Task: estimate the HSE06 (partly with r²SCAN force constants) + T-matrix and Boltzmann transport result for a C_As center in zincblende aluminium arsenide [F-43m] (defect charge -1, concentration 1e20 cm⁻³, carrier-phonon scattering not included) (remark: the same calculation in r2SCAN missed its lab check on dopants that give free carriers; the defect's scattering is probably a little low).
Answer: mean phonon-defect scattering rate (0.5 THz) 0.014 ns⁻¹, mean phonon-defect scattering rate (1 THz) 0.26 ns⁻¹, mean phonon-defect scattering rate (1.5 THz) 1.7 ns⁻¹, mean phonon-defect scattering rate (2 THz) 6.7 ns⁻¹, mean phonon-defect scattering rate (3 THz) 53 ns⁻¹ and mean phonon-defect scattering rate (4 THz) 110 ns⁻¹

Task: estimate the HSE06 (partly with r²SCAN force constants) + T-matrix and Boltzmann transport result for a Li_Ga center in beta-gallia (1 × 10²⁰ defects per cm³ on tetrahedral gallium sites, each of charge -2, excluding scattering by free electrons and holes) (remark: the same calculation in r2SCAN missed its lab check on dopants that give free carriers; the defect's scattering is probably a little low; the change in the bonds probably reaches beyond the atoms calculated; the longest shear waves are probably too slow).
Answer: mean phonon-defect scattering rate (1 THz) 0.37 ns⁻¹